First-principles data

| compound | space group | method | result |
|---|---|---|---|
| ThFeF₆ | I4/mmm | r2SCAN+U | site moments (Fe) 3.47 μB |
| NpAg₆Cl₁₂ | R3̄ | r2SCAN+U | states at the Fermi level per eV per atom of its element (Ag 4d) 0.35; states at the Fermi level per eV per atom of its element (Np 6d) 0.021; states at the Fermi level per eV per atom of its element (Np 5f) 0.045; states at the Fermi level per eV per atom of its element (Cl 3p) 0.22 |
| Ca3Be2TiSi2As6O20 | P-3c1 | r²SCAN | mean Bader charge (Ca) 1.66 e; mean Bader charge (Be) 1.76 e; mean Bader charge (Ti) 2.37 e; mean Bader charge (Si) 3.33 e; mean Bader charge (As) 1.80 e; mean Bader charge (O) -1.42 e |
| ordered Hf₀.₅Zr₀.₁₂₅Ti₀.₃₇₅ | Pmm2 | r²SCAN | mean Bader charge (Hf) 0.11 e; mean Bader charge (Zr) -0.33 e; mean Bader charge (Ti) -0.03 e |
| platinum diantimonide (PtSb₂) | Pnnm | r²SCAN | bulk modulus 112 GPa |
| C15 LaRu2 | Fd-3m | r²SCAN | interband ε2 (0.5 eV) 122; interband ε2 (0.75 eV) 87; interband ε2 (1 eV) 60; interband ε2 (1.25 eV) 60; interband ε2 (1.5 eV) 46; interband ε2 (2 eV) 28 |
| SnCrRh₂ | P4/mmm | r²SCAN | interband ε2 (0.5 eV) 44; interband ε2 (0.75 eV) 39; interband ε2 (1 eV) 44; interband ε2 (1.25 eV) 37; interband ε2 (1.5 eV) 32; interband ε2 (2 eV) 20 |
| Pr₃Si₂O₈Cl | C2/c | r²SCAN | elastic constant (C11) 158 GPa; elastic constant (C12) 75.4 GPa; elastic constant (C13) 92.3 GPa; elastic constant (C22) 194 GPa; elastic constant (C23) 81.0 GPa; elastic constant (C33) 203 GPa |
| Al₂CoTi | Cmcm | r²SCAN | reflectance (450 nm) 50 %; reflectance (550 nm) 47 %; reflectance (633 nm) 51 %; reflectance (650 nm) 52 % |
| Pt2Cu2Au3 | P-1 | r²SCAN | elastic constant (C45) 10.8 GPa; elastic constant (C46) 6.5 GPa; elastic constant (C56) 4.1 GPa |
| Bi₂BaF₁₂ | P1̄ | GW (G₀W₀@r2SCAN) | calculated least direct gap 6.53 eV; quasiparticle weight at valence top 0.74; quasiparticle weight at conduction bottom 0.82; calculated band gap with spin-orbit coupling 6.56 eV; calculated least direct gap with spin-orbit coupling 6.56 eV |
| Ga₄Pd₆La | P6̄m2 | r²SCAN | mean Bader charge (La) 1.61 e; mean Bader charge (Pd) -0.52 e; mean Bader charge (Ga) 0.38 e |
| LaSrGe | Pnma | r²SCAN | quadrupole coupling size (La) 46.4 MHz; highest NQR line (La) 9.78 MHz; field gradient Vzz (Ge) 3.69 ×10²¹ V/m²; field gradient's asymmetry (Ge) 0.49; quadrupole coupling size (Ge) 17.5 MHz; highest NQR line (Ge) 2.85 MHz |
| Zn₃AuCa | Cmcm | r²SCAN | nearest neighbours (Au–Zn) 2.55 Å; nearest neighbours (Zn–Zn) 2.55 Å; nearest neighbours (Ca–Au) 3.15 Å |
| Al₂TaSc | Pmmm | r²SCAN | volume 18 Å³/atom |
| Nb₄NiSe₈ | P6₃/mmc | r²SCAN | magnetisation 0.076 T; spin polarisation at Fermi level -5 % |
| PdMn₂CsBr₈ | P1̄ | r2SCAN+U+rVV10 | electrons per atom (filled shells, Cs 5p) 6.0; band centre from the valence band top (filled shells, Cs 5p) -6.79 eV; electrons per atom (filled shells, Mn 3d) 5.2; band centre from the valence band top (filled shells, Mn 3d) -3.38 eV; electrons per atom (filled shells, Pd 4d) 8.7; band centre from the valence band top (filled shells, Pd 4d) -3.11 eV |
| Fe₂CoSe₄ | C2/m | r²SCAN | calculated band gap 0.0 eV |
| IrNiHf | P6₃/mmc | r²SCAN | field gradient Vzz (Hf) 9.75 ×10²¹ V/m²; field gradient's asymmetry (Hf) 0.00; quadrupole coupling size (Hf) 795 MHz; highest NQR line (Hf) 170 MHz; field gradient Vzz (Ni) 3.88 ×10²¹ V/m²; field gradient's asymmetry (Ni) 0.00 |
| Al₃IrMg₂ | P6₃/mmc | r²SCAN | field gradient Vzz (Mg) 0.44 ×10²¹ V/m²; field gradient's asymmetry (Mg) 0.00; quadrupole coupling size (Mg) 2.12 MHz; highest NQR line (Mg) 0.635 MHz; field gradient Vzz (Al) 2.60 ×10²¹ V/m²; field gradient's asymmetry (Al) 0.56 |
| Zn₃Ni₂La₄ | P2/m | r²SCAN | calculated band gap 0.0 eV |
| MnFe6P4 | P-6m2 | r²SCAN | mean interband ε2 from 800 to 2500 nm 37 |
| YRh3Si7 | R-3c | r²SCAN | colour CIELAB (L*) 75; colour CIELAB (a*) 0.00; colour CIELAB (b*) -2; colour CIELAB (C*) 2 |
| TiNbB2 | Amm2 | r²SCAN | shear modulus 199 GPa; Young's modulus 469 GPa; Poisson ratio 0.18; density 6.13 g/cm³; hydrostatic bulk modulus 243 GPa; universal anisotropy index 0.09 |